Q: What does HISS give for a free-standing 2D crystal of zirconium sulfide (ZrS₂) (space group R3̄m) (2 layers)?
A: The calculated direct band gap is 3.081 eV and the mh* (harmonic average over directions) is 0.285 m_e.